Computed values

* Ga4B3As7 (space group R3): PBEsol calculated band gap 1.06 eV